Calculated properties

transition-state theory on rev-vdW-DF2//r2SCAN+rVV10 (no better than guessing on published processes) predicts that the initial uptake of WCl5 with no inhibitor on clean cobalt (0001) versus OH-terminated amorphous SiO2 (4.1 OH/nm²) (precursor gas at 10 Pa) (remark: this method missed its lab check on sticking probabilities; first steps on ideal surfaces, not a film's selectivity; one patch of a glass that a learned potential made; the slab has a lower form; this approach missed its lab check on selectivity; uptake on Co(0001) may be too high) has a log10(R_Co(0001)/R_SiO2) for uptake at 250 °C of 1.3, a log10(R_Co(0001)/R_SiO2) for uptake at 400 °C of 2.0 and a log10(R_Co(0001)/R_SiO2) for uptake at 550 °C of 2.3.